Simulation summary

## CsAuClF2 (C2/m)
DFT (PBEsol) results
cell volume per atom: 27.1 Å3/atom

## ZrVCo4 (F-43m), neutral antisite Co on the vanadium sublattice (Co_V), calculated in a cell of 24 atoms
r2SCAN meta-GGA results
mean outward NN displacement Δr around the defect: -0.022 angstrom
largest displacement of a host atom: 0.063 angstrom

## YbRu2Ge2 (I4/mmm), (100) surface, 8.4 Å thick
r2SCAN+SOC results
remark: doubtful: it includes the strain energy of another functional's geometry
specific surface energy: 1.93 J m-2

## Pt3AgCu8 (C2/m), (001) surface, 19.2 Å thick
vdW-DF2 results
remark: doubtful: the cells may differ in a second way, such as a distortion that only some of them made, so their differences needn't come from the stated change
workfunction: 5.25 eV

## KYIn2I6 (R3), neutral antisite Y on the In sublattice (Y_In) (site 1 of 2), calculated in a cell of 30 atoms
r2SCAN meta-GGA results
total magnetization of the cell: 2 μB
highest spin magnetic moment among all atomic sites: 0.416 μB

## Pt6Te7I (Cm), two dopants in close proximity
HISS results
remark: doubtful: it includes the strain energy of another functional's geometry
pair association energy (negative favors association): -0.258 eV

## YTaAl (P4/nmm)
r2SCAN meta-GGA results
electronic DOS in a window of about ±0.2 eV centered on the Fermi energy: 0.623 states/eV per atom

## ScGeTe3, Se at the Te position (Se_Te) (next to 3 Ge and 3 Sc) in a sheet, 1 of 12 replaced
DFT (PBEsol) results
workfunction: 5.34 eV

## Fe4Ni (R-3m), (10-11) surface, 6.3 Å thick
DFT-LDA results
electronic DOS in a window of about ±0.2 eV centered on the Fermi energy: 1.179 states/eV per atom
degree of spin polarisation around EF: -70.71 %
highest spin magnetic moment among all atomic sites: 2.941 μB

## Rb2In2SeS3 (Pm)
r2SCAN meta-GGA results
remark: doubtful
mh* (harmonic average over directions): 0.853 m_0

## Cd3SeTe2 (Cc), (010) surface, 6.7 Å thick
bond-order (force field) results
specific surface energy: 0.63 J m-2

## Ni2AlO4 (I41/amd), Si at the Al position (Si_Al), 1 of 4 replaced
r2SCAN meta-GGA results
substitutional energy: -0.55 eV

## Mg3Ru3Ga2B (P-62m)
HSE06 hybrid DFT results
electronic DOS in a window of about ±0.4 eV centered on the Fermi energy: 0.308 states/eV per atom

## BaMnRhP2 (I-4m2), (100) surface, 5.9 Å thick
r2SCAN meta-GGA results
remark: doubtful
workfunction: 3.40 eV

## Rh5InAl4 (P4/mmm)
r2SCAN meta-GGA results
electronic DOS in a window of about ±0.2 eV centered on the Fermi energy: 0.267 states/eV per atom

## C40 tantalum digermanide
HSE06 hybrid DFT results
E_f: -0.28 eV atom⁻¹

## RbInPo (Cmcm), (001) surface, 5.5 Å thick
r2SCAN meta-GGA results
E_vac − E_VBM: 3.52 eV

## Ni6HfGe4 (P-6m2), neutral vacancy on the Ni sublattice (V_Ni) (11-fold site), calculated in a cell of 33 atoms
vdW-DF-cx results
electronic DOS in a window of about ±0.4 eV centered on the Fermi energy: 0.520 states/eV per atom

## Cd5ZnS3Se3 (Pm), neutral Cd interstitial (Cd_i), 24-atom supercell, referenced to the pure elements
PET-MAD-S 1.6 (machine-learned potential) results
defect formation enthalpy ΔHf: 2.58 eV

## Zr4PtSi (P4/mcc), (101) surface, 6.2 Å thick
r2SCAN meta-GGA results
average distance from each atom to its closest neighbor: 2.729 angstrom
slab thickness between the outermost nuclei: 4.744 angstrom
shortest interatomic contact: 2.661 angstrom

## Ag3AuIn8 (P422)
HSE03 results
remark: doubtful
electronic DOS in a window of about ±0.4 eV centered on the Fermi energy: 0.325 states/eV per atom

## Sr4SnSiO8 (F222)
MACE-MPA-0 (machine-learned potential) results
incompressibility: 79 GPa

## V4HfTiO10 (Amm2), neutral O vacancy (next to 1 Hf and 2 V), 48-atom cell, from the pure elements
HSE06 hybrid DFT results
remark: doubtful: two programs disagree under PBEsol
defect formation enthalpy ΔHf: 6.28 eV

## La3AlS6 (R3)
HSE06 hybrid DFT results
mass density: 4.154 g/cm³
average distance from each atom to its closest neighbor: 2.567 angstrom
lattice constant a: 7.024 angstrom
unit cell dimension c: 17.85 angstrom
average distance between La and its 6 nearest neighbours: 2.895 angstrom
average distance between Al and its 6 nearest neighbours: 2.453 angstrom